Within r2SCAN+rVV10, C7H3AgN2O6 (space group P21/c) is found to have an elastic stiffness constant C$_{46}$ of -3.4 GPa. AlZr$_{4}$C$_{2}$Se (space group No. 187) was studied in r²SCAN, where its elastic stiffness constant C$_{11}$ equals 285 GPa, its elastic stiffness constant C$_{12}$ equals 70.1 GPa, its elastic stiffness constant C$_{13}$ equals 76.5 GPa, its elastic stiffness constant C$_{33}$ equals 263 GPa and its elastic stiffness constant C$_{44}$ equals 111 GPa. In12Ga3Sn (space group Pmmm) was studied in r²SCAN, where its elastic stiffness constant C$_{11}$ equals 60.2 GPa, its elastic stiffness constant C$_{12}$ equals 39.5 GPa, its elastic stiffness constant C$_{13}$ equals 36.7 GPa, its elastic stiffness constant C$_{22}$ equals 47.7 GPa, its elastic stiffness constant C$_{23}$ equals 40.6 GPa and its elastic stiffness constant C$_{33}$ equals 60.1 GPa. Ru$_{3}$Mo (space group No. 187) was studied in r²SCAN, where its elastic stiffness constant C$_{11}$ equals 511 GPa, its elastic stiffness constant C$_{12}$ equals 228 GPa, its elastic stiffness constant C$_{13}$ equals 192 GPa, its elastic stiffness constant C$_{33}$ equals 589 GPa and its elastic stiffness constant C$_{44}$ equals 143 GPa. Li2BeH4 (space group P21/c) was studied in r²SCAN, where its elastic stiffness constant C$_{46}$ equals -2.6 GPa. Within r²SCAN, Pt$_{2}$Ni$_{3}$Y (space group No. 191) is found to have an elastic stiffness constant C$_{11}$ of 272 GPa, an elastic stiffness constant C$_{12}$ of 134 GPa, an elastic stiffness constant C$_{13}$ of 104 GPa, an elastic stiffness constant C$_{33}$ of 350 GPa and an elastic stiffness constant C$_{44}$ of 68.5 GPa. Er<sub>3</sub>NiSi<sub>3</sub> (space group C2/m) was studied in r²SCAN, where its elastic stiffness constant C$_{46}$ equals 6.8 GPa. Within r²SCAN, Ni2Pt2GeSi (space group P4mm) is found to have an elastic stiffness constant C$_{11}$ of 278 GPa, an elastic stiffness constant C$_{12}$ of 178 GPa, an elastic stiffness constant C$_{13}$ of 167 GPa, an elastic stiffness constant C$_{33}$ of 366 GPa, an elastic stiffness constant C$_{44}$ of 53.3 GPa and an elastic stiffness constant C$_{66}$ of 84.8 GPa. Cu$_{5}$IrSc$_{6}$ (space group No. 65) was studied in r²SCAN, where its elastic stiffness constant C$_{44}$ equals 50.2 GPa, its elastic stiffness constant C$_{55}$ equals 50.6 GPa and its elastic stiffness constant C$_{66}$ equals 37.5 GPa. VHfMg$_{2}$O$_{6}$ (space group No. 1) was studied in r2SCAN+U, where its elastic stiffness constant C$_{24}$ equals -3.6 GPa, its elastic stiffness constant C$_{25}$ equals 10.1 GPa, its elastic stiffness constant C$_{26}$ equals -4.5 GPa, its elastic stiffness constant C$_{34}$ equals 0.2 GPa, its elastic stiffness constant C$_{35}$ equals -5.7 GPa and its elastic stiffness constant C$_{36}$ equals -0.3 GPa. Na3Ni2RuO6 (space group C2/m) was studied in r2SCAN+U, where its elastic stiffness constant C$_{11}$ equals 252 GPa, its elastic stiffness constant C$_{12}$ equals 87.9 GPa, its elastic stiffness constant C$_{13}$ equals 59.7 GPa, its elastic stiffness constant C$_{22}$ equals 253 GPa, its elastic stiffness constant C$_{23}$ equals 60.9 GPa and its elastic stiffness constant C$_{33}$ equals 194 GPa. GaMo$_{2}$C (space group No. 12) was studied in r²SCAN, where its elastic stiffness constant C$_{46}$ equals -2.3 GPa. Cu$_{2}$Sr$_{3}$Si$_{4}$ (space group No. 12) was studied in r²SCAN, where its elastic stiffness constant C$_{44}$ equals 49.0 GPa, its elastic stiffness constant C$_{55}$ equals 50.6 GPa, its elastic stiffness constant C$_{66}$ equals 45.8 GPa, its elastic stiffness constant C$_{15}$ equals -6.6 GPa, its elastic stiffness constant C$_{25}$ equals -8.7 GPa and its elastic stiffness constant C$_{35}$ equals -14.4 GPa. Within r2SCAN+rVV10, CuRbCl$_{2}$ (space group No. 166) (remark: elastically unstable) is found to have an elastic stiffness constant C$_{11}$ of 11.1 GPa, an elastic stiffness constant C$_{12}$ of 9.6 GPa, an elastic stiffness constant C$_{13}$ of 12.9 GPa, an elastic stiffness constant C$_{33}$ of 25.0 GPa, an elastic stiffness constant C$_{44}$ of -0.7 GPa and an elastic stiffness constant C$_{14}$ of 0.7 GPa. Within r²SCAN, La$_{2}$Ba$_{2}$Si$_{4}$O$_{13}$ (space group No. 2) is found to have an elastic stiffness constant C$_{45}$ of 0.6 GPa, an elastic stiffness constant C$_{46}$ of -0.5 GPa and an elastic stiffness constant C$_{56}$ of 5.7 GPa. Mg4CdS5 (space group P3m1) was studied in r²SCAN, where its elastic stiffness constant C$_{11}$ equals 88.4 GPa, its elastic stiffness constant C$_{12}$ equals 49.8 GPa, its elastic stiffness constant C$_{13}$ equals 42.8 GPa, its elastic stiffness constant C$_{33}$ equals 89.5 GPa, its elastic stiffness constant C$_{44}$ equals 18.5 GPa and its elastic stiffness constant C$_{14}$ equals -0.1 GPa. CsTeSe3 (space group P21/c) was studied in r2SCAN+rVV10, where its elastic stiffness constant C$_{11}$ equals 31.3 GPa, its elastic stiffness constant C$_{12}$ equals 10.8 GPa, its elastic stiffness constant C$_{13}$ equals 16.4 GPa, its elastic stiffness constant C$_{22}$ equals 40.4 GPa, its elastic stiffness constant C$_{23}$ equals 10.9 GPa and its elastic stiffness constant C$_{33}$ equals 22.5 GPa. Within r²SCAN, RuCoLa$_{4}$ (space group No. 14) is found to have an elastic stiffness constant C$_{46}$ of -2.0 GPa. Within r²SCAN, Sn$_{2}$Ti$_{4}$Hf$_{3}$ (space group No. 12) is found to have an elastic stiffness constant C$_{46}$ of 11.3 GPa. Within r²SCAN, AgAuF6 (space group P312) is found to have an elastic stiffness constant C$_{11}$ of 44.1 GPa, an elastic stiffness constant C$_{12}$ of 26.8 GPa, an elastic stiffness constant C$_{13}$ of 39.8 GPa, an elastic stiffness constant C$_{33}$ of 73.4 GPa, an elastic stiffness constant C$_{44}$ of 25.0 GPa and an elastic stiffness constant C$_{15}$ of 7.5 GPa. Ga$_{4}$ZnPt$_{3}$Ca$_{2}$ (space group No. 115) was studied in r²SCAN, where its elastic stiffness constant C$_{11}$ equals 122 GPa, its elastic stiffness constant C$_{12}$ equals 74.3 GPa, its elastic stiffness constant C$_{13}$ equals 98.1 GPa, its elastic stiffness constant C$_{33}$ equals 156 GPa, its elastic stiffness constant C$_{44}$ equals 27.6 GPa and its elastic stiffness constant C$_{66}$ equals 23.9 GPa. Within r²SCAN, AlGaBi$_{2}$O$_{6}$ (space group No. 14) is found to have an elastic stiffness constant C$_{44}$ of 127 GPa, an elastic stiffness constant C$_{55}$ of 108 GPa, an elastic stiffness constant C$_{66}$ of 70.6 GPa, an elastic stiffness constant C$_{15}$ of -0.2 GPa, an elastic stiffness constant C$_{25}$ of -0.4 GPa and an elastic stiffness constant C$_{35}$ of -1.6 GPa. Within r2SCAN+rVV10, Ca$_{2}$SrBaTe$_{4}$ (space group No. 10) is found to have an elastic stiffness constant C$_{11}$ of 66.4 GPa, an elastic stiffness constant C$_{12}$ of 19.8 GPa, an elastic stiffness constant C$_{13}$ of 26.7 GPa, an elastic stiffness constant C$_{22}$ of 66.0 GPa, an elastic stiffness constant C$_{23}$ of 26.7 GPa and an elastic stiffness constant C$_{33}$ of 61.0 GPa. AlY$_{7}$ (space group No. 225) was studied in r²SCAN, where its elastic stiffness constant C$_{11}$ equals 59.6 GPa, its elastic stiffness constant C$_{12}$ equals 33.9 GPa and its elastic stiffness constant C$_{44}$ equals 37.8 GPa.